Calculations on Cr on In's site in InAl7N8 (Cm) (an ordered alloy) with DD-RSH-CAM (remark: this method missed its lab check) yield a highest stable charge of 1 e and a lowest stable charge of -1 e.
With HSE06, we obtain for a sodium substitutional on hafnium in monoclinic HfO2 a highest stable charge of 1 e and a lowest stable charge of -3 e.